Computed values

Fm-3m SrCl2(110) on P63/mmc InSe(0001) by r²SCAN+rVV10 with HSE06 band edges -> VBO (SrCl2 − InSe) -1.63 eV, CBO (SrCl2 − InSe) 3.89 eV
crystalline Tc3Nb/HfO2 interface, with 2 O/nm² at the interface by DFT-r2SCAN (remark: a learned potential made the glass; this method failed its lab check) -> effective work function 4.225 eV
MoNb/HfO2 interface by DFT-r2SCAN (remark: a learned potential made the glass) -> Φm,vac (separated metal slab) 3.951 eV, unrelaxed W_sep 2.819 J/m²
cubic ScS(100) on top of MgCu2-type HfMo2(100) by r²SCAN+rVV10 -> work of separation 2.86 J/m², shortest film–substrate distance 2.44 Å, contact potential difference V_CPD -1.00 eV
cubic HoTl(110) on top of cubic BP(110) by r²SCAN+rVV10 (remark: this method failed a lab check: work of separation) -> work of separation 2.12 J/m²
cubic TiW(110) [bcc (110)] on top of monoclinic SrBi2O4(100) by r²SCAN+rVV10 (remark: this method failed a lab check: work of separation) -> work of separation 2.20 J/m²
cubic Mg3P2(110) on top of cubic Y3Al5O12(110) by r²SCAN+rVV10 -> shortest film–substrate distance 1.93 Å
TiNi2Ga in contact with 4H-SiC(0001) by r²SCAN with HSE06 band edges (remark: this method failed its lab check) -> n-type Schottky barrier 1.16 eV, p-type Schottky barrier 1.98 eV
crystalline MoWN2/HfSiO4 interface, with 2 O/nm² at the interface by DFT-r2SCAN (remark: a learned potential made the glass) -> Φm,vac (separated metal slab) 4.891 eV, unrelaxed W_sep 1.625 J/m²
Ho in contact with InGaAs2(001) by DFT-r2SCAN -> energy per unit interface area -3.35 J/m²
crystalline Pd/ZrO2 interface, with 2 O/nm² at the interface by r²SCAN with HSE06 band edges (remark: a learned potential made the glass; doubtful) -> p-type Schottky barrier 2.334 eV
orthorhombic CaSnO3(001) on cubic GaAs(110) by r²SCAN+rVV10 with HSE06 band edges -> VBO (CaSnO3 − GaAs) -3.69 eV, CBO (CaSnO3 − GaAs) -0.79 eV